Simulation summary

TASK predicts that the H interstitial near the amorphous HfO2/monolayer WSe2 interface (at a depth of 0.3 Å inside the single-layer WSe2 measured from interface 1, with 1 O bond(s) in the +1 charge state and 1 Hf bond(s) in the -1 charge state) (remark: one site in one model; one charge is only metastable; the same calculation in HSE06 missed its lab check) has a trap energy above the valence band of 1L WSe2, +1/0 transition of 3.18 eV and a trap energy above the valence band of 1L WSe2, +1/-1 transition of 1.60 eV.
DD-RSH-CAM predicts that Al on La's site in cubic La2O3 [Ia-3] (on the 24d site with 6 O neighbours at a mean 2.45 Å) (remark: r2SCAN misplaces the host's 4f levels; the host's gap may be too wide) has a (2-/-) CTL above the VBM of 5.80 eV and a (2-/-) CTL below the CBM of 0.41 eV.
HSE06 on r²SCAN geometries gives an O atom (bonded to 4 Zn; 2.90 Å from the defect) at an O vacancy holding one H (charge +1; as H on metal; the missing O was bonded to 2 Ga and 1 Zn; nearest metals Ga at 1.7 Å, Zn at 2.0 Å, Ga at 2.9 Å, Zn at 3.1 Å and Ga at 3.4 Å) in gallium zinc oxide (amorphous, 1 Ga per 5 Zn) (remark: such values missed their lab check; a learned potential made the glass) a ¹⁷O quadrupole coupling constant (C_Q) of 2.57 MHz.
rev-vdW-DF2 gives a van der Waals bilayer of MoSSe in AbA BcB registry with the Se sides of its two Se-Mo-S layers facing each other (biaxial strain of -2%, stacking sequence read from the bottom up, capital letters denote anions) (remark: not checked against measurements; sensitive to the choice of valence shells) a perpendicular distance between facing atomic planes of neighbouring layers of 3.249 Å.
LAK with a full core hole on r²SCAN geometries gives an O atom (neighbours Ga at 1.86 Å (which has 4 O), In at 2.25 Å (6 O), In at 2.32 Å (6 O)) in a-InGaZnO4 model prepared by cooling at 270 K/ps (lower-energy rearrangement of defect-free quenched sample 5, with a broadening of 1 eV, photon energies calibrated to the peak measured for ZnO) (remark: such values missed their lab check; a learned potential made the glass) an onset energy of the oxygen K-edge NEXAFS spectrum at the 0.25 Mb level of 531.64 eV, an absorption-weighted mean photon energy ⟨E⟩ at the O K edge from 528 to 548 eV of 537.63 eV, an O K-edge NEXAFS peak position (1st of 3) of 533.3 eV, an O K-edge NEXAFS peak energy (2nd peak out of 3) of 535.9 eV and a hν at O K-edge XAS peak 3 of 3 of 539.5 eV.
r2SCAN meta-GGA gives N on O's site with added F near the interface of amorphous Al2O3 on amorphous InGaZnO4 (6.5 Å into the amorphous InGaZnO4 from interface 1) (remark: one site in one model; includes a wider rearrangement of the stack; not checked against measurements) a binding energy of F relative to a free F atom (positive if bound), charge state +2 before and after binding of 4.12 eV.
PBEsol ΔSCF on r²SCAN+rVV10 geometries gives a surface Hf atom (bonded to 4 O and 2 F, and to F of the adsorbate; 1.0 Å below the adsorbate-free surface's top heavy atom) beside intact adsorbed ClF3 on fluorinated (001)-oriented m-HfO2 slab with 7.6 bridge-bonded F atoms per nm² (0.95 nm⁻² coverage) (remark: its lab check passed, but had no case like this; one of several forms of this termination; the surface is metastable, as it has a lower form; at best metastable, as a reacted form is lower; less sure for a transition metal in a compound) a Hf 4f7/2 binding energy shift relative to the substrate peak of 0.22 eV.
r2SCAN meta-GGA predicts that a Ga atom (bonded to 5 O; 3.47 Å from the defect) at an O vacancy holding one H (charge -1; as H on metal; the missing O was bonded to 3 Ga and 1 Zn; nearest metals Ga at 1.5 Å, Ga at 1.8 Å, Zn at 2.2 Å, Ga at 2.4 Å and Zn at 3.4 Å) in amorphous indium gallium zinc oxide with an atomic ratio of In:Ga:Zn = 1:4:1 (remark: such values missed their lab check; a learned potential made the glass; it may ionize in a larger cell; metals trap two of the electrons, and in HSE06 such forms are almost never as stable as charge +1) has a C_Q(⁷¹Ga) of -14.7 MHz and an EFG asymmetry parameter η of 0.11.
LC-ωPBE-D3(BJ)/SMD//B3LYP-D4 with no outer waters predicts that [Ce(H2O)8]³⁺(aq) + C5HF6O2⁻(aq) ⇌ [Ce(C5HF6O2)(H2O)6]²⁺(aq) + 2 H2O (ligand, in any protonation state: hexafluoroacetylacetonate) (remark: the same calculation in ωB97M-V/SMD missed its lab check; the method's mean absolute error on like measurements is 10.4 log units) has a common logarithm of the equilibrium binding constant at 25 °C of 6.4.
RPBE on r²SCAN geometries predicts that Sc substituting for Si (Sc(Si)) in tetragonal WSi2 [I4/mmm, No. 139] (rich limits from the elemental reference phases or the onset of spontaneous vacancy formation, neglecting secondary compound phases) (remark: not checked against measurements; may not be converged with the cell's size) has a solution energy of Sc under W-rich conditions, relative to bulk Sc of 0.78 eV and a solution energy of Sc under Si-rich conditions, relative to bulk Sc of 1.24 eV.
r²SCAN+rVV10//rev-vdW-DF2 gives cyclo[C(CH3)(SiCl)CHCHCHCH] adsorbed on Si-terminated ZrSi2(021) (axes c < a < b) (remark: the same calculation in rev-vdW-DF2 missed its lab check) a ΔE_form (ref. CH4(g), SiH4(g), HCl(g), H2(g)) of 5.29 eV.
r2SCAN meta-GGA predicts that Nb substituting for Si (Nb(Si)) in orthorhombic NiSi [Pnma, No. 62] (remark: not checked against measurements) has a dissolution energy of Nb with elemental bulk Nb and Si as reference states of 1.84 eV.
r²SCAN with semicore states gives an O atom (bonded to 1 In and 2 Ga at 1.91 to 2.15 Å) in indium gallium oxide (amorphous, 1 In per 2 Ga) (pristine structure from quench run 5) (remark: such values missed their lab check; a learned potential made the glass) a ¹⁷O quadrupole coupling constant (C_Q) of 3.40 MHz.
r2SCAN meta-GGA gives a Zn atom (bonded to 4 O; 3.02 Å from the defect) at an O vacancy (charge 0; the missing O was bonded to 1 Ga and 3 Zn; nearest metals Zn at 1.6 Å, Ga at 1.6 Å, Zn at 1.8 Å, Ga at 3.0 Å and Zn at 3.0 Å) in amorphous Ga-Zn oxide (Ga:Zn = 1:1) (remark: not checked against measurements; a learned potential made the glass; with the core hole its sign may differ) a Zn 1s XPS binding energy shift (initial-state approximation) referenced to the mean of all Zn sites in the defect-free film of 0.24 eV and an initial-state Zn 1s core-level binding energy shift relative to the same atom in the defect-free structure of -0.01 eV.
RPBE//rev-vdW-DF2 gives the cyclo-C(CH2)CHCHCHCH adsorption structure on Ir(100) (remark: the same calculation in rev-vdW-DF2 missed its lab check) an adsorption energy, with more negative values meaning stronger binding of -2.64 eV and a formation energy relative to CH4(g) and H2(g) of 5.80 eV.
r2SCAN meta-GGA predicts that a Ga atom (neighbours O at 1.79, 1.87, 1.87 and 1.94 Å; nearest metal Ga at 3.05 Å) in amorphous indium gallium zinc oxide with an atomic ratio of In:Ga:Zn = 5:1:3 (pristine structure from quench run 5) (remark: not checked against measurements; a learned potential made the glass) has a Ga 1s XPS binding energy shift (initial-state approximation) referenced to the mean of all Ga sites in the defect-free film of 0.15 eV.